Calculated properties

- amorphous Al2O3 with 7.2 OH per nm², reaction O-H* + MoCp2H2 → O-MoH2(C5H5)* + CpH (MoCp2H2 = bis(cyclopentadienyl)dihydridomolybdenum) at a full inhibitor layer of aniline (bound by aniline + OH* → C6H6N* + H2O; 4.5 per nm²), less one molecule per cell,, 1.11 nm² cell, gas at 10 Pa: transition-state theory on optB88-vdW//r2SCAN+rVV10 (remark: not checked against measurements; from a constrained structure, not a true saddle; one patch of a glass that a learned potential made; the final products' energy is unknown; the slab has a lower form; with estimated vibrations) log10 of the site-normalized net reaction rate in s⁻¹ at 150 °C, with competing channels neglected -62.8, log10 of the site-normalized net reaction rate in s⁻¹ at 250 °C, with competing channels neglected -51.0, log10 of the site-normalized net reaction rate in s⁻¹ at 350 °C, with competing channels neglected -42.9